Simulation summary

crystal & space group & functional & result \\
\hline
ordered Sr0.5Ca0.5RuO3 & Amm2, #38 & SevenNet-0 (machine-learned potential) & formation energy -1.79 eV/atom \\
hexagonal lithium iodate & - & HSE06@PBE & calculated smallest direct gap 4.956 eV \\
In3Se2S & Cm & PBE+D2 & calculated band gap 0.43 eV \\
SnPSe3 & P2_1/c, #14 & vdW-DF2 & formation energy -0.28 eV/atom \\